crystal & space group & case & theory & energy relative to the unstrained cell [meV/atom] & mean in-plane stress, positive in tension [GPa] \\
\hline
hexagonal MgS & P6$_{3}$mc & -2.25% (11-20) biaxial strain, out-of-plane dimension fixed & PET-MAD-S 1.6+D3(BJ) (machine-learned potential) & 9.701 & -3.197 \\